Simulation summary

| formula | symmetry | case | theory | volume change [%] |
|---|---|---|---|---|
| rhombohedral RbSrCaO₆I | R3, rhombohedral | P = 5 GPa | DFT (r2SCAN) | -6.750 |
| As2O3 | P31c | at 2.5 GPa | DFT (r2SCAN) | -10.61 |
| monoclinic CoC₂N₂S₂ | C2/m, monoclinic | P = 2 GPa | r²SCAN+rVV10 | -6.706 |
| Ti2Pt2NiCuAl2 | P-4m2 | at 2.5 GPa | DFT (PBEsol) | -1.293 |
| trigonal SrRuTeO₆ | P312, trigonal | P = 10 GPa | hybrid DFT (HSE06) | -8.553 |
| tetragonal SrCaSb | I4/mmm, tetragonal | P = 4 GPa | DFT (r2SCAN) | -9.009 |
| trigonal In₃Al₃P₂Sb₄ | P3m1, trigonal | P = 3 GPa | DFT (r2SCAN) | -4.734 |
| trigonal ZrSnPt₃Se₁₀ | P3m1, trigonal | P = 6 GPa | r²SCAN+D3(BJ) | -10.57 |